Cu3As2O8 (P-1, #2), bismuth substituting for arsenic (BiAs), site fraction 1/4 / DFT-r2SCAN (remark: not the ground state) / highest spin moment of any atom: 0.735 Bohr magnetons